First-principles data

When InGaSb2 [#166] is calculated with r2SCAN+SOC, the D(E) averaged from about 0.2 eV below to about 0.2 eV above EF is 0.526 states/eV per atom and the mean magnitude of the group velocity on the Fermi surface is 8.918 10⁵ m/s.
When RuNiGe2 [#123] (+3.6% [110]/[001] shear strain) is calculated with PBEsol, the D(E) averaged from about 0.2 eV below to about 0.2 eV above EF is 0.495 states/eV per atom, the mean magnitude of the group velocity on the Fermi surface is 4.260 10⁵ m/s, the E_strained − E_unstrained is 1.909 meV atom⁻¹ and the shear stress σs is 1.457 GPa.
We ran r²SCAN on Ni2GeSi [Pmc21] (-1% biaxial strain in the (010) plane) and found that its D(E) averaged from about 0.2 eV below to about 0.2 eV above EF is 0.266 states/eV per atom.
When K4PtNi [#166] (uniaxial [1-100] strain of +2%) is calculated with PBEsol (remark: doubtful), the D(E) averaged from about 0.2 eV below to about 0.2 eV above EF is 0.751 states/eV per atom and the largest single-site spin moment (m_max) is 0.000 μ_B.
We ran AM05 on Al4NAs2Sb [#25] and found that its D(E) averaged from about 0.2 eV below to about 0.2 eV above EF is 0.070 states/eV per atom.
When IrPdNi2Ge4 [Pm] is calculated with rSCAN (remark: doubtful: the average over energy may be far from the value at the Fermi level itself, and can even change the other way), the D(E) averaged from about 0.2 eV below to about 0.2 eV above EF is 0.299 states/eV per atom.
When half-Heusler MgCuBi ((110) in-plane biaxial strain of +2.25%) is calculated with revPBE, the D(E) averaged from about 0.2 eV below to about 0.2 eV above EF is 0.205 states/eV per atom and the mean magnitude of the group velocity on the Fermi surface is 7.427 10⁵ m/s.
We ran PBEsol on Ag2In [#8] and found that its D(E) averaged from about 0.2 eV below to about 0.2 eV above EF is 0.250 states/eV per atom.
When CuFCl [#216] is calculated with r²SCAN, the D(E) averaged from about 0.2 eV below to about 0.2 eV above EF is 1.361 states/eV per atom, the mean magnitude of the group velocity on the Fermi surface is 0.843 10⁵ m/s, the spin polarisation of the electronic states near the Fermi level is -99.99 % and the largest single-site spin moment (m_max) is 0.585 μ_B.
We ran PBE+SOC on AlCd2 [I4/mmm] and found that its D(E) averaged from about 0.2 eV below to about 0.2 eV above EF is 0.307 states/eV per atom and its mean magnitude of the group velocity on the Fermi surface is 12.28 10⁵ m/s.
We ran LDA on BAlAsSb [#25] (uniaxial [010] strain of +1.5%) and found that its D(E) averaged from about 0.2 eV below to about 0.2 eV above EF is 0.045 states/eV per atom, its E_strained − E_unstrained is 2.070 meV atom⁻¹ and its applied uniaxial stress (σ > 0 for tension) is 2.094 GPa.
When TiW [#65] is calculated with r²SCAN, the D(E) averaged from about 0.2 eV below to about 0.2 eV above EF is 1.303 states/eV per atom, the mean magnitude of the group velocity on the Fermi surface is 4.132 10⁵ m/s and the energy relative to the P4/mmm phase is -132.0 meV atom⁻¹.
We ran r²SCAN on hcp Cd [P63/mmc] and found that its D(E) averaged from about 0.2 eV below to about 0.2 eV above EF is 0.215 states/eV per atom and its mean magnitude of the group velocity on the Fermi surface is 13.80 10⁵ m/s.
When WReS2Se2 [#156] is calculated with rev-vdW-DF2, the D(E) averaged from about 0.2 eV below to about 0.2 eV above EF is 0.498 states/eV per atom.
We ran PBE on WTaC2 [#123] and found that its D(E) averaged from about 0.2 eV below to about 0.2 eV above EF is 0.409 states/eV per atom and its mean magnitude of the group velocity on the Fermi surface is 8.161 10⁵ m/s.
When CoCu [P4/nmm] is calculated with PBE, the D(E) averaged from about 0.2 eV below to about 0.2 eV above EF is 0.863 states/eV per atom, the mean magnitude of the group velocity on the Fermi surface is 3.434 10⁵ m/s, the spin polarisation of the electronic states near the Fermi level is -60.29 % and the largest single-site spin moment (m_max) is 1.529 μ_B.
We ran TPSS on TiTaSiGe [#47] ((001) in-plane biaxial strain of +2%) and found that its D(E) averaged from about 0.2 eV below to about 0.2 eV above EF is 0.480 states/eV per atom.
We ran r2SCAN+rVV10 on PtBi2 [#139] and found that its D(E) averaged from about 0.2 eV below to about 0.2 eV above EF is 0.441 states/eV per atom.
We ran LDA on TaMoS2Se2 [#156] ((0001) in-plane biaxial strain of -3%) and found that its D(E) averaged from about 0.2 eV below to about 0.2 eV above EF is 0.450 states/eV per atom.
We ran PBEsol on AuCoIn [#194] and found that its D(E) averaged from about 0.2 eV below to about 0.2 eV above EF is 0.961 states/eV per atom, its spin polarisation of the electronic states near the Fermi level is -45.54 % and its largest single-site spin moment (m_max) is 0.727 μ_B.
As measured, Fe3Sn (D0_19, P63/mmc) has an ordered moment of 2.27 μB (for Fe, 77 K). When Fe3Sn [#225] is calculated with WC, the D(E) averaged from about 0.2 eV below to about 0.2 eV above EF is 0.854 states/eV per atom, the mean magnitude of the group velocity on the Fermi surface is 3.310 10⁵ m/s, the spin polarisation of the electronic states near the Fermi level is -33.32 % and the largest single-site spin moment (m_max) is 2.587 μ_B.
We ran PBE on rock-salt EuS [Fm-3m] (-0.8% uniaxial strain along [111]) (remark: doubtful) and found that its D(E) averaged from about 0.2 eV below to about 0.2 eV above EF is 0.728 states/eV per atom and its spin polarisation of the electronic states near the Fermi level is 82.84 %.
When TaNbN2 [#25] is calculated with r²SCAN, the D(E) averaged from about 0.2 eV below to about 0.2 eV above EF is 0.039 states/eV per atom.
We ran PBE on Nb2Si [#164] and found that its D(E) averaged from about 0.2 eV below to about 0.2 eV above EF is 0.520 states/eV per atom and its mean magnitude of the group velocity on the Fermi surface is 5.748 10⁵ m/s.